According to r2SCAN+rVV10, the 197Au Mössbauer parameters of AuLa4Se2S (space group P2/m, No. 10) has a quadrupole splitting ΔE_Q of Au of -2.69 mm/s, a main component V_zz of the EFG tensor at Au of -23.4 ×10²¹ V/m² and a (V_xx − V_yy)/V_zz at the Au site of 0.72.

According to r2SCAN, the 197Au Mössbauer spectrum of Ag2Au2Zn3 (space group C2/m) has a quadrupole splitting ΔE_Q of Au of 0.48 mm/s, a main component V_zz of the EFG tensor at Au of 4.09 ×10²¹ V/m² and a (V_xx − V_yy)/V_zz at the Au site of 0.84.

At the r2SCAN level, the 193Ir Mössbauer parameters of IrCa4 (space group I4_1/amd, No. 141) shows a quadrupole splitting ΔE_Q of Ir of -1.70 mm/s, a main component V_zz of the EFG tensor at Ir of -11.0 ×10²¹ V/m² and a (V_xx − V_yy)/V_zz at the Ir site of 0.00.

According to r2SCAN, the 193Ir Mössbauer parameters of IrY2 (space group Pnma, No. 62) has a quadrupole splitting ΔE_Q of Ir of 1.41 mm/s, a main component V_zz of the EFG tensor at Ir of 9.14 ×10²¹ V/m² and a (V_xx − V_yy)/V_zz at the Ir site of 0.14.

According to r2SCAN, the 193Ir Mössbauer parameters of IrLaO4 (space group P2_1/c, No. 14) has a quadrupole splitting ΔE_Q of Ir of 2.11 mm/s, a main component V_zz of the EFG tensor at Ir of 13.3 ×10²¹ V/m² and a (V_xx − V_yy)/V_zz at the Ir site of 0.39.

According to r2SCAN+rVV10, the 193Ir Mössbauer parameters of IrSb3S6 (space group P2_1/m, No. 11) has a quadrupole splitting ΔE_Q of Ir of -2.11 mm/s, a main component V_zz of the EFG tensor at Ir of -12.4 ×10²¹ V/m² and a (V_xx − V_yy)/V_zz at the Ir site of 0.81.

At the r2SCAN level, the 193Ir Mössbauer parameters of IrRh3Ge4 (space group Pm, No. 6) shows a quadrupole splitting ΔE_Q of Ir of 3.36 mm/s, a main component V_zz of the EFG tensor at Ir of 21.8 ×10²¹ V/m² and a (V_xx − V_yy)/V_zz at the Ir site of 0.07.

According to r2SCAN, the 193Ir Mössbauer parameters of In6IrRh5 (space group P2/m, No. 10) has a quadrupole splitting ΔE_Q of Ir of 0.97 mm/s, a main component V_zz of the EFG tensor at Ir of 6.22 ×10²¹ V/m² and a (V_xx − V_yy)/V_zz at the Ir site of 0.24.

At the r2SCAN level, the 193Ir Mössbauer spectrum of Rh2RuIrSe8 (space group P2/m) shows a quadrupole splitting ΔE_Q of Ir of -1.71 mm/s, a main component V_zz of the EFG tensor at Ir of -10.9 ×10²¹ V/m² and a (V_xx − V_yy)/V_zz at the Ir site of 0.34.

According to r2SCAN, the 197Au Mössbauer parameters of AuRhNi2Sc4 (space group R-3m, No. 166) has a quadrupole splitting ΔE_Q of Au of -0.16 mm/s, a main component V_zz of the EFG tensor at Au of -1.50 ×10²¹ V/m² and a (V_xx − V_yy)/V_zz at the Au site of 0.00.

At the r2SCAN level, the 193Ir Mössbauer parameters of Sn8IrCa4 (space group Pmm2, No. 25) shows a quadrupole splitting ΔE_Q of Ir of -1.17 mm/s, a main component V_zz of the EFG tensor at Ir of -7.56 ×10²¹ V/m² and a (V_xx − V_yy)/V_zz at the Ir site of 0.17.

At the r2SCAN level, the 197Au Mössbauer parameters of Au2AgMg4 (space group R-3m, No. 166) shows a quadrupole splitting ΔE_Q of Au of 0.19 mm/s, a main component V_zz of the EFG tensor at Au of 1.77 ×10²¹ V/m² and a (V_xx − V_yy)/V_zz at the Au site of 0.00.